Simulation summary

monoclinic NbOBr₂Cl (C2) was studied in vdW-DF3-opt2, where its ρ equals 3.69 g/cm3 and its E_hull (compound itself excluded from the hull) equals 96 meV atom⁻¹.
Within DFT (PBE), tetragonal Ti₄Ta₃Os₇ (P4/mmm) is found to have a net magnetic moment μ of 0.00 Bohr magnetons per atom.
tetragonal USbS (P4/nmm) was studied in DFT (r2SCAN), where its ρ equals 8.77 g/cm3, its E_hull (compound itself excluded from the hull) equals -53 meV atom⁻¹, its cohesive energy (E_coh) equals 4.96 eV atom⁻¹ and its electronic density of states at the Fermi level N(E_F) equals 0.50 per eV per atom.
orthorhombic Ba₂AgBS₄ (Amm2) was studied in hybrid DFT (HSE06), where its computed direct gap E_g^dir equals 2.86 eV.
Within evGW0 from r²SCAN, tetragonal NaMgSb (P4/nmm) is found to have an E_g^dir (evGW₀) of 2.28 eV.
trigonal Cs₃MoF₆ (P3̄1m) was studied in DFT (PBE), where its ρ equals 3.10 g/cm3, its E_hull (compound itself excluded from the hull) equals 29 meV atom⁻¹ and its cohesive energy (E_coh) equals 4.13 eV atom⁻¹.
cubic GdMgAg₂ (Fm3̄m) was studied in DFT (r2SCAN), where its ρ equals 7.64 g/cm3, its E_hull (compound itself excluded from the hull) equals 3 meV atom⁻¹, its cohesive energy (E_coh) equals 3.12 eV atom⁻¹ and its electronic density of states at the Fermi level N(E_F) equals 0.60 per eV per atom.
Within r²SCAN+U, tetragonal BaSrVO₄ (I4mm) is found to have a ΔH_f of -2.96 eV atom⁻¹.
cubic Ra₂BaUO₆ (Fm3̄m) was studied in DFT (r2SCAN), where its ρ equals 7.84 g/cm3, its E_hull (compound itself excluded from the hull) equals 64 meV atom⁻¹ and its cohesive energy (E_coh) equals 5.90 eV atom⁻¹.
triclinic cobalt sesquioxide (Co₂O₃) (P1̄) was studied in r²SCAN+U, where its maximum magnetic moment on an individual atom equals 2.93 μB and its magnetic polarization J equals 1.01 T.
orthorhombic Na₅ScO₄ (Pmmn) was studied in DFT (r2SCAN), where its net magnetic moment μ equals 0.00 Bohr magnetons per atom.
Within r²SCAN+rVV10, monoclinic SiH₂S (C2/m) is found to have a ρ of 1.72 g/cm3, an E_hull (compound itself excluded from the hull) of 22 meV atom⁻¹ and a cohesive energy (E_coh) of 3.42 eV atom⁻¹.
ZrTiB4 (P6/mmm) was studied in DFT (PBE), where its ρ equals 5.36 g/cm3, its E_hull (compound itself excluded from the hull) equals 17 meV atom⁻¹, its cohesive energy (E_coh) equals 7.10 eV atom⁻¹ and its electronic density of states at the Fermi level N(E_F) equals 0.11 per eV per atom.
Within r²SCAN+rVV10, Cs2BeB2O5 (Imm2) is found to have a computed band gap of 3.81 eV.
Within DFT (r2SCAN), LaIr4PbB4 (F222) is found to have a ρ of 12.62 g/cm3, an E_hull (compound itself excluded from the hull) of 54 meV atom⁻¹, a cohesive energy (E_coh) of 6.52 eV atom⁻¹ and an electronic density of states at the Fermi level N(E_F) of 0.30 per eV per atom.
ZnPdO3 (R-3) was studied in DFT (r2SCAN), where its net magnetic moment μ equals 0.00 Bohr magnetons per atom.